Computed values

Calculations on Au3Sn2Te2 (#12) with r2SCAN+rVV10 yield a nearest-neighbour bond length d(Au–Sn) of 2.73 Å and a nearest-neighbour bond length d(Au–Te) of 2.84 Å.
Calculations on Fe3In2S2 (#166) with r²SCAN yield a nearest-neighbour bond length d(Fe–S) of 2.24 Å and a nearest-neighbour bond length d(Fe–In) of 2.70 Å.
Calculations on Pt2AuIn (#123) with r²SCAN yield a bandgap calculated with spin–orbit coupling (SOC) of 0.00 eV.
With r²SCAN, we obtain for V3Mn (Cmcm) a V-3d N(EF) per eV per V atom of 0.89 and a Mn-3d N(EF) per eV per Mn atom of 0.46.
With r²SCAN, we obtain for Ag3Au2Ga3 (#63) a bandwidth of hyperbolic dispersion of 0.00 eV and an average interband contribution to Im(ε) in the 800–2500 nm range of 65.
Calculations on CuZnIn2 (#38) with r²SCAN yield an average Bader volume of Cu of 16.1 Å³, an average Bader volume of Zn of 16.2 Å³ and an average Bader volume of In of 21.6 Å³.
Calculations on BaAlAs2 (#71) with r2SCAN+rVV10 yield a magnitude of the Al quadrupole coupling constant of 5.74 MHz and a frequency of the uppermost Al NQR line of 1.56 MHz.
Calculations on Y4FeGa6Ge6 (#229) with r²SCAN yield a relative change in magnetic moment per unit volumetric strain, (dM/M)/(dV/V) of 1.74 and a hydrostatic bulk modulus of 81.1 GPa.
Calculations on C12H8N4O (#43) with r2SCAN+rVV10 yield a number of 2p electrons per nitrogen atom in filled states of 3.4 and an occupied N 2p band center relative to the valence band maximum of -3.19 eV.
Calculations on TiAu4Zn5 (#123) with r²SCAN yield an imaginary dielectric function ε2 (interband only) at 0.5 eV of 105, an imaginary dielectric function ε2 (interband only) at 0.75 eV of 60, an imaginary dielectric function ε2 (interband only) at 1 eV of 42, an imaginary dielectric function ε2 (interband only) at 1.25 eV of 29, an imaginary dielectric function ε2 (interband only) at 1.5 eV of 20 and an imaginary dielectric function ε2 (interband only) at 2 eV of 17.
With HSE06, we obtain for RbCo2SnCl8 (#148) a calculated Eg^dir of 2.29 eV and a bandgap calculated with spin–orbit coupling (SOC) of 0.81 eV.
Calculations on triclinic K2Mo4O13 with r²SCAN yield an average electron effective mass of 16.00 m₀.
Calculations on LaPdAlGe2 (#119) with r²SCAN yield an imaginary dielectric function ε2 (interband only) at 0.5 eV of 50, an imaginary dielectric function ε2 (interband only) at 0.75 eV of 27, an imaginary dielectric function ε2 (interband only) at 1 eV of 29, an imaginary dielectric function ε2 (interband only) at 1.25 eV of 23, an imaginary dielectric function ε2 (interband only) at 1.5 eV of 22 and an imaginary dielectric function ε2 (interband only) at 2 eV of 18.
Calculations on Sc6Bi3Sb2Te (#12) with r2SCAN+rVV10 yield a number of 3d electrons per scandium atom in filled states of 1.8, a mean energy of the filled scandium 3d states measured from the Fermi level of -2.53 eV, a number of 6s electrons per bismuth atom in filled states of 1.7, a mean energy of the filled bismuth 6s states measured from the Fermi level of -11.33 eV, a number of 6p electrons per bismuth atom in filled states of 4.0 and a mean energy of the filled bismuth 6p states measured from the Fermi level of -2.76 eV.
With r²SCAN, we obtain for NiRhP (P4/nmm) an elastic modulus c11 of 312 GPa, an elastic modulus c12 of 178 GPa, an elastic modulus c13 of 186 GPa, an elastic modulus c33 of 451 GPa, an elastic modulus c44 of 86.2 GPa and an elastic modulus c66 of 106 GPa.
Calculations on Zn3Al2 (#166) with r²SCAN yield a mean Bader charge on zinc atoms of -0.12 e and a mean Bader charge on aluminum atoms of 0.17 e.
With r2SCAN+rVV10, we obtain for RbCuAsCl6 (#5) a mh* (∥ a) of 5.3 m₀ and a hole effective mass along [001] of 34 m₀.
With r²SCAN, we obtain for LuOsB4 (#55) a bulk modulus K of 252 GPa.
Calculations on KLa(SO4)2·H2O (#154) with r2SCAN shifted to the HSE06 gap yield a n(E ⊥ c) at 589 nm of 1.56 and a refractive index at 589 nm for light polarized along c of 1.60. When KLa(SO4)2(H2O) (P21/c) is measured, the refractive index is 1.608 (single crystal, at 488 nm, greatest principal value, 298 K) and the refractive index is 1.59 (single crystal, at 488 nm, middle principal value, 298 K).
With r2SCAN+U, we obtain for La4Ti9Si4O30 (C2/m) a La-5d N(EF) per eV per La atom of 0.007, a La-4f N(EF) per eV per La atom of 0.008, a Ti-3d N(EF) per eV per Ti atom of 0.17, a Si-3p N(EF) per eV per Si atom of 0.00 and an O-2p N(EF) per eV per O atom of 0.008.
Calculations on Mg3FeSi2O8 (#26) with r2SCAN+U yield an elastic modulus c11 of 249 GPa, an elastic modulus c12 of 79.0 GPa, an elastic modulus c13 of 82.6 GPa, an elastic modulus c22 of 313 GPa, an elastic modulus c23 of 77.8 GPa and an elastic modulus c33 of 192 GPa.
With r²SCAN, we obtain for NbPt3 (P21/m) a Nb-4d N(EF) per eV per Nb atom of 0.69 and a Pt-5d N(EF) per eV per Pt atom of 0.23.
Calculations on MnAl (#129) with r²SCAN yield a volume of 14 A^3/atom.
With r2SCAN+rVV10, we obtain for HfTeSe (P3m1) a lightness in the CIE L*a*b* color space of 75, a CIELAB a* of -1, a b* coordinate in CIELAB colour space of 27 and a C* (CIELAB color) of 27.